Simulation summary

With rev-vdW-DF2//r2SCAN+rVV10, we obtain for the reaction Ru(acac)2(CO)2 → Ru(acac)2(CO)* + CO (Ru(acac)2(CO)2 = bis(acetylacetonato)dicarbonylruthenium) at a full inhibitor layer of (dimethylamino)trimethylsilane (bound by SiMe3(NMe2) + H* → SiC3H9* + C2H7N; 2.8 per nm²), less one molecule per cell, on a-SiO$_2$ with an OH site density of 4.1 sites/nm² (in-plane cell area 1.45 nm²) (remark: not checked against measurements; an unconfirmed saddle; crowded by its periodic images; one patch of a glass that a learned potential made; the slab has a lower form) an activation barrier from the adsorbed state of 2.16 eV.